Calculations on an O atom (bonded to 3 In and 1 Zn at 2.06 to 2.29 Å) in InGaZnO4 (amorphous, quench rate = 3 K/ps) (defect-free, quenched sample 8) with HSE06 on r²SCAN geometries (remark: such values missed their lab check; a learned potential made the glass) yield a NQCC C_Q for ¹⁷O of 5.11 MHz.